| compound | symmetry | system | method | work function [eV] |
|---|---|---|---|---|
| Cd5HgO6 | C2/m | (010) surface, 15.0 Å film | DFT-LDA | 5.25 |